First-principles data

TaMo3S8 (P-6m2) (-1.5% biaxial strain in the (0001) plane) was studied in r2SCAN+D3(BJ), where its D(E) averaged from about 0.4 eV below to about 0.4 eV above E$_F$ equals 0.164 states/eV per atom, its ΔE vs. the undeformed cell equals 7.506 meV atom⁻¹ and its mean in-plane stress σ$_∥$ (positive = tensile) equals -4.531 GPa.
TaV4WC6 (P-6) (+1.6% biaxial strain in the (0001) plane) was studied in r2SCAN+rVV10, where its D(E) averaged from about 0.4 eV below to about 0.4 eV above E$_F$ equals 0.844 states/eV per atom.
Within DFT (PBEsol), W$_2$RuFe$_3$ (Ama2, #40) (biaxial ε$_∥$ = -1%, (010) plane) is found to have a D(E) averaged from about 0.4 eV below to about 0.4 eV above E$_F$ of 1.164 states/eV per atom, a spin polarization near the Fermi level of 5.98 %, a maximum site-projected spin moment of 1.185 μB, a ΔE vs. the undeformed cell of 4.511 meV atom⁻¹ and a mean in-plane stress σ$_∥$ (positive = tensile) of -5.562 GPa.
WMo$_7$N$_8$ (Cm, #8) (+3% (010) biaxial strain, out-of-plane dimension fixed) was studied in DFT (PBE), where its D(E) averaged from about 0.4 eV below to about 0.4 eV above E$_F$ equals 0.448 states/eV per atom, its ΔE vs. the undeformed cell equals 44.23 meV atom⁻¹ and its mean in-plane stress σ$_∥$ (positive = tensile) equals 21.73 GPa.